DFT results

compound & symmetry & theory & volume [Å³/atom] \\
\hline
MgPtAl$_2$ & Cmcm, #63 & r2SCAN meta-GGA & 17.2 \\
LaRh$_2$Sb$_2$ & P4/nmm, #129 & r2SCAN meta-GGA & 21.8 \\